DFT results

| compound | case | method | remark | result |
|---|---|---|---|---|
| reaction Hf(N(CH3)2)3(Cp)* → Hf(cyclo[CCHCHCHCH])(N(CH3)2)3* + H* on Hf/N-terminated HfN(100) | - | optB88-vdW//rev-vdW-DF2 | this method puts whole depositions too far uphill; an adsorbate's ring lies on the surface, and has nearly left its metal | reaction energy (each species adsorbed separately) -1.40 eV |
| adsorbed CHCHCHCHCHCCHCH splitting into adsorbed CHCHCHCHCCHCH and CH on the η2-CuAl(001) slab (Al/Cu-terminated, axes b < c < a) | - | r2SCAN+rVV10//rev-vdW-DF2 | not checked against measurements | reaction energy (each species adsorbed separately) 0.20 eV |
| fluorinated bixbyite In2O3(111), with 3.4 F per nm² | ligand transfer F* + AlCl(CH3)2 → Cl* + AlF(CH3)2, which hands Cl to a top In atom (originally bonded to 3 O and 3 F), 1.78 nm² cell | RPBE//r2SCAN+rVV10 | not checked against measurements | reaction energy (from the separated reactants to the separated products) -0.39 eV; reaction energy (from the separated reactants to the adsorbed products, before desorption) -1.26 eV; desorption energy of the gaseous product 0.87 eV |
| the reaction CH3C(CH2)NH2* → CH2C(CH2)NH2* + H* on Ni/Si-terminated NiSi(010) (axes b < a < c) | - | RPBE//rev-vdW-DF2 | not checked against measurements | reaction energy (each species adsorbed separately) 0.23 eV |